Computed values

monoclinic Li2ZrF6 (P21/c) by r²SCAN, of the electrons alone, at long wavelengths => refractive index n 1.528, n_max − n_min 0.036
RbB5C (Pm) by r²SCAN, of the electrons alone, at long wavelengths => refractive index n 2.435, n_max − n_min 0.025
Ca2BiVO6 (Cmc21) by r²SCAN, of the electrons alone, at long wavelengths => refractive index n 1.962, n_max − n_min 0.165
LiLa2SbO6 (P21/c) by r²SCAN, of the electrons alone, at long wavelengths => refractive index n 2.036, n_max − n_min 0.035
Sc2CBr2 (R-3m) by r²SCAN, of the electrons alone, at long wavelengths => refractive index n 2.693, n_max − n_min 0.720
BaCa3Zr4O12 (R3) by r²SCAN, of the electrons alone, at long wavelengths => refractive index n 2.074, n_max − n_min 0.010
NbVO5 (P4) by r²SCAN, of the electrons alone, at long wavelengths => refractive index n 2.247, n_max − n_min 0.345
K2UZrO6 (Fm-3m) by PBEsol, of the electrons alone, at long wavelengths => refractive index n 2.243, n_max − n_min 0.000
RbTaO3 (Amm2) by r²SCAN, of the electrons alone, at long wavelengths => refractive index n 2.187, n_max − n_min 0.085
Rb2U3O8(IO3)4 (P-1) by r²SCAN, of the electrons alone, at long wavelengths => refractive index n 1.912, n_max − n_min 0.337
Y2GeO5 (C2/c) by r²SCAN, of the electrons alone, at long wavelengths => refractive index n 1.860, n_max − n_min 0.023 [experimental value: Y2GeO5 (phase not stated): refractive index = 1.848]
Ga4GeS4 (Pa-3) by r²SCAN, of the electrons alone, at long wavelengths => refractive index n 2.734, n_max − n_min 0.000
ThNbN3 (R3c) by r²SCAN, of the electrons alone, at long wavelengths => refractive index n 3.300, n_max − n_min 0.339
CuC4N3 (Ima2) by r²SCAN, of the electrons alone, at long wavelengths => refractive index n 1.976, n_max − n_min 0.523
CsVWO6 (Cm) by r²SCAN, of the electrons alone, at long wavelengths => refractive index n 1.907, n_max − n_min 0.204
KCa4(BO3)3 (Ama2) by PBEsol, of the electrons alone, at long wavelengths => refractive index n 1.796, n_max − n_min 0.043
Na2TlTaSe4 (Fmm2) by r²SCAN, of the electrons alone => refractive index n 2.433, n_max − n_min 0.154
Cd3BeTe4 (P-43m) by r²SCAN, of the electrons alone => refractive index n 2.728, n_max − n_min 0.000
alpha-Al2O3 (R-3c) by r²SCAN, of the electrons alone, at long wavelengths => refractive index n 1.749, n_max − n_min 0.009 [experimental value: refractive index = 1.76 (sapphire, birefringent), size of the birefringence = 0.008 (corundum, single crystal, visible)]
Sr7W4O19 (C2/c) by r²SCAN, of the electrons alone, at long wavelengths => refractive index n 2.049, n_max − n_min 0.068
K2TcH9 (P-62m) by r²SCAN, of the electrons alone, at long wavelengths => refractive index n 1.647, n_max − n_min 0.001
AcBO3 (R3m) by r²SCAN, of the electrons alone, at long wavelengths => refractive index n 1.864, n_max − n_min 0.107
HfO(ClO2)2 (C222) by r²SCAN, of the electrons alone, at long wavelengths => refractive index n 1.740, n_max − n_min 0.348
KNaAg2Cl4 (Cmmm) by r²SCAN, of the electrons alone => refractive index n 1.841, n_max − n_min 0.011